compound, case, theory, remark, "log₁₀(r(TiN(100))/r(Si3N4)), T = 150 °C", "log₁₀(r(TiN(100))/r(Si3N4)), T = 250 °C", "log₁₀(r(TiN(100))/r(Si3N4)), T = 350 °C"
"TiN(100) (bare) vs. a-Si3N4 (NH2: 4.3 nm⁻², NH: 4.3 nm⁻²)", "initial uptake of (2,4-dimethylpentadienyl)(ethylcyclopentadienyl)ruthenium after the inhibitor acetic acid (100 Pa; a full layer wherever it stays), partial pressure of the precursor: 10 Pa", transition-state theory on r²SCAN+rVV10 (no better than guessing on published processes), "this method missed its lab check on sticking probabilities; first steps on ideal surfaces, not a film's selectivity; one patch of a glass that a learned potential made; the slab has a lower form; this approach missed its lab check on selectivity; uptake on Si3N4 is rough; uptake on TiN(100) may be too low", -36.8, -29.9, -25.2